Calculated properties

Task: estimate the PBEsol's harmonic phonons result for MoO₆Sc₂ (P4₂/mnm).
Answer: zero-point shift of the gap at a fixed lattice -459 meV and shift of the gap at 300 K at a fixed lattice -500 meV